{"formula": "amorphous In-Ga-O with In:Ga = 3:1", "case": "O atom (neighbours Ga at 1.80 Å (which has 4 O), Ga at 1.90 Å (5 O), In at 2.04 Å (5 O); 3.96 Å from the defect) at interstitial H (charge -1; as H on metal; nearest metals Ga at 1.7 Å, In at 1.7 Å, Ga at 2.6 Å, In at 2.9 Å and In at 3.4 Å)", "xc": "HSE06 on r²SCAN geometries", "remark": "such values missed their lab check; a learned potential made the glass; usually not the lowest form at this charge; includes a lasting rearrangement of the glass", "quadrupole coupling C_Q of ¹⁷O [MHz]": 5.41, "field-gradient asymmetry η": 0.52}